Mo(110) with one threefold-site O atom per two top-layer Mo atoms (2×1 periodicity), B atom (bonded to 4 H and B; 2.5 Å above the adsorbate-free surface's top heavy atom) of intact adsorbed B2H6, coverage 0.89 per nm²
functional: r2SCAN+rVV10
remark: at best metastable, as a reacted form is lower
shortest bond length B-H: 1.19 Å
longest bond length B-H: 1.32 Å
bond length B-B: 1.73 Å

NH2/NH-terminated β-Si3N4(0001) with 6.0 NH2 nm⁻² and 6.0 NH nm⁻², B atom (in B2H5; bonded to 3 H and B, and to N of the surface; one of 2 alike) of the adsorbed product of the step N-H* + B2H6 → N-B2H5* + H2, coverage 0.67 per nm²
functional: r2SCAN+rVV10
remark: the product may have lower forms
shortest bond length B-H: 1.20 Å
longest bond length B-H: 1.34 Å
bond length B-B: 1.87 Å
bond length B-N (to the surface): 1.55 Å
height above the adsorbate-free surface's top heavy atom: 1.3 Å

silicon (100) surface (2×1) whose dimers each carry one hydrogen atom and one OH group, with all the groups on the same side of the row, B atom (bonded to 3 H, and to O of the surface) of intact adsorbed BH3, coverage 0.85 per nm²
functional: r2SCAN+rVV10
shortest bond length B-H: 1.20 Å
longest bond length B-H: 1.22 Å
bond length B-O (to the surface): 1.62 Å
height above the adsorbate-free surface's top heavy atom: 1.0 Å